Simulation summary

Task: estimate the vdW-DF3-opt2 result for Mo$_2$GaC MAX phase.
Answer: DOS within ~0.4 eV of E$_F$ 0.591 states/eV per atom

Q: What does DFT-PBEsol give for intermetallic NpRh$_3$ [R$\bar{3}$m]?
A: The unit-cell edge length a is 5.601 Å, the c lattice constant is 6.849 Å, the density ρ is 14.61 g/cm3, the avg. NN distance r$_{NN}$ is 2.797 Å and the mean Np–neighbor distance (12 nearest neighbors) is 2.799 Å.

Task: estimate the TASK result for Bi$_\text{Sr}^{0}$ in SrBi$_2$ZrO$_6$ (strontium bismuth zirconium oxide) [R3] (40-atom supercell).
Answer: cell spin magnetic moment 0.995 μ_B and maximum site-projected spin moment 0.425 μ_B

Q: What does DFT-r2SCAN give for the (101) intermetallic BaIr$_2$Sn$_2$ surface [I4/mmm] (t$_{film}$ = 12.5 Å)?
A: The DOS within ~0.2 eV of E$_F$ is 0.448 states/eV per atom.

Q: What does vdW-DF3-opt1 give for the (10$\bar{1}$0) intermetallic Sc$_3$CoAl$_3$Sn$_2$ surface [P$\bar{6}$2m] (t$_{film}$ = 18.0 Å) (remark: doubtful: it includes the strain energy of another functional's geometry)?
A: The surface energy σ is 1.21 J/m^2.

Q: What does DFT-PBEsol give for the (001) surface of Sc4TiO4Se4 [C2/m] (16.2 Å film)?
A: The surface energy σ is 0.82 J/m^2.

Q: What does r²SCAN+D3(BJ) give for Se$_\text{i}^{0}$ in ordered Hf$_{0.75}$Zr$_{0.25}$Se$_{1.5}$Te$_{0.5}$ [P2/m] (24-atom supercell)?
A: The DOS within ~0.4 eV of E$_F$ is 0.087 states/eV per atom.

Q: What does r²SCAN+D3(BJ) give for Sb substituting for Si in Zr2Ge3SiN8 [R3m] (1 in 4) (remark: doubtful: it includes the strain energy of another functional's geometry)?
A: The substitutional energy is 3.63 eV.

Task: estimate the DFT-r2SCAN result for the (101) surface of BaCaPt [P4/nmm] (12.2 Å film).
Answer: surface energy σ 0.64 J/m^2

Task: estimate the DFT-HSE06 result for V$_\text{O}^{0}$ (next to 1 U) in a sheet of uranyl metaborate (UB$_2$O$_6$) (27-atom supercell).
Answer: calculated energy separation between the highest filled and lowest empty states 1.084 eV and maximum site-projected spin moment 1.287 μ_B

Task: estimate the SevenNet-l3i5 (machine-learned potential) result for V$_\text{Br}^{0}$ in hexagonal lanthanum tribromide (24-atom host supercell, Br-rich regime).
Answer: E$_{form}$ 2.45 eV

Q: What does DFT-r2SCAN give for intermetallic SrCd$_6$Zn$_3$Ag [P$\bar{6}$m2]?
A: The volume per atom is 21.4 Å3/atom.

Q: What does DFT-HSE06 give for the (100) surface of HfAu5 [C2/m] (4.4 Å film)?
A: The DOS within ~0.2 eV of E$_F$ is 0.366 states/eV per atom.

Q: What does r²SCAN+SOC give for TiIn3 [I4/mmm]?
A: The volume per atom is 21.0 Å3/atom.

Q: What does DFT-PBEsol give for the (11$\bar{2}$0) facet of Au$_3$Sb$_2$ (gold antimonide) [R$\bar{3}$m] (t$_{film}$ = 7.9 Å)?
A: The DOS within ~0.2 eV of E$_F$ is 0.541 states/eV per atom.

Task: estimate the HISS+SOC result for a two-dimensional structure of B1 Ga1 N1 P1 [C2/m] (5 monolayers).
Answer: VBM depth below vacuum 6.16 eV

Task: estimate the DFT-HSE06 result for the (001) surface of KLiCu2Cl4 [I222] (4.0 Å film).
Answer: VBM depth below vacuum 6.47 eV

Task: estimate the DFT-HSE06 result for a thin film exposing the (001) face of CmAs (roughly 12 Å in thickness, erbium in place of the outermost curium).
Answer: work function φ 3.98 eV

Task: estimate the DFT-r2SCAN result for a thin film exposing the (100) face of CaRuCuSi$_2$ (calcium ruthenium copper silicide) (thickness ~8 Å, Sr replacing the outermost Ca atoms).
Answer: DOS within ~0.2 eV of E$_F$ 0.549 states/eV per atom

Q: What does DFT-r2SCAN give for V$_\text{S}^{0}$ in P1 S1 Zr1 [C2/m] (30-atom supercell)?
A: The DOS within ~0.4 eV of E$_F$ is 0.191 states/eV per atom.

Q: What does optB88-vdW give for the (110) intermetallic TiPt$_2$Cu surface [P4/mmm] (t$_{film}$ = 11.4 Å)?
A: The DOS within ~0.2 eV of E$_F$ is 0.399 states/eV per atom.

Task: estimate the DFT-PBEsol result for V$_\text{Cd}^{0}$ (site 4 of 6) in Cd6 S4 Se1 Te1 [P3m1] (36-atom supercell) (remark: doubtful).
Answer: cell spin magnetic moment 0.222 μ_B and maximum site-projected spin moment 0.111 μ_B

Q: What does r²SCAN+D3(BJ) give for InGaSTe [R3m]?
A: The volume per atom is 28.5 Å3/atom.

Q: What does PET-OMAD-S (machine-learned potential) give for Ge23 Se1 [P1] (distant dopant pair) (remark: doubtful: the cells may differ in a second way, such as a distortion that only some of them made, so their differences needn't come from the stated change)?
A: The pairwise interaction energy ΔE$_{int}$ (positive = repulsive) is 0.016 eV.